Computed values

Calculations on Li2Cu2In8As3PS8 [Pm] with GGA-PBEsol yield an energy of mixing from LiCuIn4As2S4 and LiCuIn4P2S4 in the Pmn21 structure of 0.159 meV/atom.